Ag2Cl6Li (P321) was studied in r²SCAN, where its calculated electronic band gap equals 0.00 eV.

Within HSE06@PBE, AlIn2Sb3 (Imm2) (keeping the Ga2AlSb3 lattice) is found to have a calculated electronic band gap of 1.47 eV.

Within SCAN, an atomically thin sheet of OSn is found to have a calculated electronic band gap of 2.46 eV.

CdPbS2 (P3m1) was studied in HSE06, where its calculated electronic band gap equals 1.91 eV.

Br2Cu (P-3m1) was studied in LDA, where its calculated electronic band gap equals 0.00 eV.

Within HSEsol, Bi2O2Se (I4/mmm) (+1.5% uniaxial strain along [001], other dimensions held) is found to have a calculated electronic band gap of 1.00 eV.

Within HSE06, Ba2O6SeZn (Fm-3m) is found to have a calculated electronic band gap of 0.77 eV.

Cl3CuNa2 (P-3m1) was studied in WC, where its calculated electronic band gap equals 1.92 eV.

Within LDA, InO3Sc (R3c) is found to have a calculated electronic band gap of 2.80 eV.

BeZnO2 (Pmn21) was studied in HSE06@PBE, where its calculated electronic band gap equals 4.08 eV.

T2-MgAl2C2 (P-3m1) (+1.2% biaxial strain in the (0001) plane) was studied in GW (G0W0@PBE), where its calculated electronic band gap equals 2.27 eV.

InAl5Sb6 (C222) was studied in r²SCAN, where its calculated electronic band gap equals 1.43 eV.